Computed values

Formula & System & Functional & Remark & Result \\
\hline
Gd,Ga-codoped polar orthorhombic (Pca2_1) ZrO₂ with Gd on 3.12% and Ga on 3.12% of the cation sites and compensating vacancies on 1.56% of the O sites & cell and ions relaxed to zero stress, single Zr₃₀GdGaO₆₃ SQS cell & r2SCAN+rVV10 & - & effective coordination number (ECN) of O 3.3; mean O bond length 2.139 Å \\
Cu_5 cluster on the clean GaN(101̄0) surface & no reaction with the surface & r2SCAN+rVV10 & this method missed its lab check & energy of the heaped or upright form less the flat-lying form 0.32 eV \\
Ru/Pt(111) (single adatom, B step, triangular microfacet) & - & transition-state theory on PBEsol & the same calculation in r2SCAN+rVV10 missed its lab check on barriers & per-path rate constant for hopping along the foot of the step at 25 °C 6.0 s⁻¹; per-path rate constant for hopping along the foot of the step at 100 °C 1300 s⁻¹; per-path rate constant for hopping along the foot of the step at 250 °C 550000 s⁻¹; per-path rate constant for hopping along the foot of the step at 400 °C 1.6e+07 s⁻¹ \\
gas-phase reaction YCl2(NEtMe) → YCl2 + NEtMe & - & a collision-limit estimate on ωB97M(2)//PBE0-D3(BJ) & not checked against measurements & log₁₀ of the upper-bound high-pressure-limit rate coefficient in s⁻¹ at 200 °C -20.9; log₁₀ of the upper-bound high-pressure-limit rate coefficient in s⁻¹ at 300 °C -13.8; log₁₀ of the upper-bound high-pressure-limit rate coefficient in s⁻¹ at 400 °C -8.9 \\